{"formula": "Cu24As7S32At", "sg": "P-42m, #111", "xc": "r²SCANh", "atomic volume [Å^3/atom]": 18}
{"formula": "Cs2MgZn2Te4", "sg": "Ibam", "xc": "r2SCAN meta-GGA", "calculated band-gap energy [eV]": 2.5}